Simulation summary

## Mg3Pd2Ga3 (space group Cmcm)
DFT (r2SCAN) results
unscreened plasma frequency: 5.98 eV
root-mean-square Fermi velocity: 8.72 ×10⁵ m/s
ρ·λ: 12.6 ×10⁻¹⁶ Ω m²
plasma frequency along the direction where it is lowest: 4.76 eV
ħω_p (max): 6.58 eV
ρλ product along the best axis: 10.7 ×10⁻¹⁶ Ω m²

## Ni3Ge2 (space group Cmcm)
DFT (r2SCAN) results
unscreened plasma frequency: 5.38 eV
root-mean-square Fermi velocity: 6.12 ×10⁵ m/s
ρ·λ: 10.8 ×10⁻¹⁶ Ω m²
plasma frequency along the direction where it is lowest: 4.46 eV
ħω_p (max): 6.79 eV
ρλ product along the best axis: 7.46 ×10⁻¹⁶ Ω m²

## MnMg4B10 (space group P6/mmm)
DFT (r2SCAN) results
unscreened plasma frequency: 4.95 eV
root-mean-square Fermi velocity: 5.66 ×10⁵ m/s
ρ·λ: 13.5 ×10⁻¹⁶ Ω m²
plasma frequency along the direction where it is lowest: 2.00 eV
ħω_p (max): 5.89 eV
ρλ product along the best axis: 9.57 ×10⁻¹⁶ Ω m²

## LaNb2Co9 (space group R-3m)
DFT (r2SCAN) results
unscreened plasma frequency: 2.47 eV
root-mean-square Fermi velocity: 1.60 ×10⁵ m/s
ρ·λ: 15.2 ×10⁻¹⁶ Ω m²
plasma frequency along the direction where it is lowest: 2.34 eV
ħω_p (max): 2.54 eV
ρλ product along the best axis: 14.4 ×10⁻¹⁶ Ω m²

## Au4ScSi2 (space group Cmmm)
DFT (r2SCAN) results
unscreened plasma frequency: 5.30 eV
root-mean-square Fermi velocity: 7.83 ×10⁵ m/s
ρ·λ: 14.5 ×10⁻¹⁶ Ω m²
plasma frequency along the direction where it is lowest: 4.77 eV
ħω_p (max): 5.60 eV
ρλ product along the best axis: 13.7 ×10⁻¹⁶ Ω m²

## Ga2Pt2Pd7 (space group Imm2)
DFT (r2SCAN) results
unscreened plasma frequency: 3.26 eV
root-mean-square Fermi velocity: 3.16 ×10⁵ m/s
ρ·λ: 16.9 ×10⁻¹⁶ Ω m²
plasma frequency along the direction where it is lowest: 2.82 eV
ħω_p (max): 3.76 eV
ρλ product along the best axis: 13.0 ×10⁻¹⁶ Ω m²

## NiSc2As2 (space group P6_3/mmc)
DFT (r2SCAN) results
unscreened plasma frequency: 2.06 eV
root-mean-square Fermi velocity: 3.39 ×10⁵ m/s
ρ·λ: 43.3 ×10⁻¹⁶ Ω m²
plasma frequency along the direction where it is lowest: 1.65 eV
ħω_p (max): 2.23 eV
ρλ product along the best axis: 39.4 ×10⁻¹⁶ Ω m²

## BiPtSe (space group P3m1)
DFT (r2SCAN) results
unscreened plasma frequency: 5.59 eV
root-mean-square Fermi velocity: 7.53 ×10⁵ m/s
ρ·λ: 12.9 ×10⁻¹⁶ Ω m²
plasma frequency along the direction where it is lowest: 4.55 eV
ħω_p (max): 6.05 eV
ρλ product along the best axis: 11.1 ×10⁻¹⁶ Ω m²

## AlZnPdNi (space group P4mm)
DFT (r2SCAN) results
unscreened plasma frequency: 6.55 eV
root-mean-square Fermi velocity: 7.22 ×10⁵ m/s
ρ·λ: 8.54 ×10⁻¹⁶ Ω m²
plasma frequency along the direction where it is lowest: 6.36 eV
ħω_p (max): 6.90 eV
ρλ product along the best axis: 8.52 ×10⁻¹⁶ Ω m²

## PtCr2N (space group Pmmn)
DFT (r2SCAN) results
unscreened plasma frequency: 2.96 eV
root-mean-square Fermi velocity: 3.27 ×10⁵ m/s
ρ·λ: 21.0 ×10⁻¹⁶ Ω m²
plasma frequency along the direction where it is lowest: 0.50 eV
ħω_p (max): 4.11 eV
ρλ product along the best axis: 11.2 ×10⁻¹⁶ Ω m²

## Zn4TiSc3 (space group P4/mmm)
DFT (r2SCAN) results
unscreened plasma frequency: 3.25 eV
root-mean-square Fermi velocity: 3.50 ×10⁵ m/s
ρ·λ: 17.6 ×10⁻¹⁶ Ω m²
plasma frequency along the direction where it is lowest: 2.89 eV
ħω_p (max): 3.42 eV
ρλ product along the best axis: 16.4 ×10⁻¹⁶ Ω m²

## AuCaSi (space group P-6m2)
DFT (r2SCAN) results
unscreened plasma frequency: 5.34 eV
root-mean-square Fermi velocity: 7.87 ×10⁵ m/s
ρ·λ: 14.6 ×10⁻¹⁶ Ω m²
plasma frequency along the direction where it is lowest: 4.54 eV
ħω_p (max): 5.69 eV
ρλ product along the best axis: 14.2 ×10⁻¹⁶ Ω m²